First-principles data

[DFT-r2SCAN] intermetallic Mg3AuIn [No. 221]: Vzz at the Au nucleus = -17.3 ×10²¹ V/m², asymmetry parameter of the electric field gradient at Au = 0.00, Au quadrupolar coupling constant CQ (absolute value) = 229 MHz, highest nuclear quadrupole resonance frequency of gold = 115 MHz
[r²SCAN with spin–orbit coupling] Y2CrPt3Si4 (yttrium chromium platinum silicide) [No. 115]: Y orbital moment for magnetization along the c axis = -0.011 μ_B, Cr orbital moment for magnetization along the c axis = 0.025 μ_B
[r²SCAN+rVV10] hexagonal InGaO3(0001)/trigonal GeO2(10-10) interface: W_sep = 1.57 J m-2, interface dipole Δ = -1.14 eV
[DFT-r2SCAN] Ta6MoIr [I4/mmm]: Ir quadrupolar coupling constant CQ (absolute value) = 50.5 MHz, highest nuclear quadrupole resonance frequency of iridium = 25.3 MHz